According to LDA, RbMg4P2As in P4/mmm (uniaxially strained by +1.2% along [100]) has a lowest Γ-point phonon frequency excluding acoustic modes (imaginary reported as negative) of 35.34 cm⁻¹.
According to GGA-PBEsol, Li2NaTaS4 in P-42m (under biaxial strain of +3% in the (001) plane) has a lowest Γ-point phonon frequency excluding acoustic modes (imaginary reported as negative) of 63.08 cm⁻¹, an average high-frequency dielectric constant of 2.659, a n_avg (long-wavelength limit, mean over directions) of 1.631 and a birefringence n∥ − n⊥ relative to the optic axis of -0.088.
At the GGA-PBEsol level, NaS in Cmce shows a lowest Γ-point phonon frequency excluding acoustic modes (imaginary reported as negative) of 64.62 cm⁻¹, an average high-frequency dielectric constant of 4.060 and a n_avg (long-wavelength limit, mean over directions) of 2.015.
At the GGA-PBEsol level, NaO3 in P21 (+1% uniaxial strain along [001]) shows a lowest Γ-point phonon frequency excluding acoustic modes (imaginary reported as negative) of 76.03 cm⁻¹.
At the HISS level, AgZnVO4 in I-4 (+1.6% equibiaxial strain in (100), other strain components zero) shows a lowest Γ-point phonon frequency excluding acoustic modes (imaginary reported as negative) of 59.83 cm⁻¹.
At the r²SCAN level, Heusler Co2MnGa in Fm-3m (uniaxially strained by -0.8% along [110]) shows a lowest Γ-point phonon frequency excluding acoustic modes (imaginary reported as negative) of 229.4 cm⁻¹.
At the MACE-MPA-0+D3(BJ) (machine-learned potential) level, K2CuIrH6 in P-3m1 (under biaxial strain of -0.5% in the (0001) plane) shows a lowest Γ-point phonon frequency excluding acoustic modes (imaginary reported as negative) of -58.94 cm⁻¹.
At the PET-OMAD-S (machine-learned potential) level, La2BiO2 in I4/mmm (+1.12% shear strain between [001] and [100]) shows a lowest Γ-point phonon frequency excluding acoustic modes (imaginary reported as negative) of 45.58 cm⁻¹.
At the GGA-PBEsol level, KTaO2 in P63/mmc shows a lowest Γ-point phonon frequency excluding acoustic modes (imaginary reported as negative) of 54.29 cm⁻¹.
According to BEEF-vdW, TaTe4 in P4/mcc (shear strain of +3.38% between the [110] and [001] directions) has a lowest Γ-point phonon frequency excluding acoustic modes (imaginary reported as negative) of 53.46 cm⁻¹.
At the LDA level, Sr3AlO in Pm-3m shows a lowest Γ-point phonon frequency excluding acoustic modes (imaginary reported as negative) of 81.36 cm⁻¹.
At the r²SCAN level, CoO in P42/mmc (remark: doubtful: it relaxed to a cell whose proportions differ from the given one's by over 8%) shows a lowest Γ-point phonon frequency excluding acoustic modes (imaginary reported as negative) of 175.2 cm⁻¹.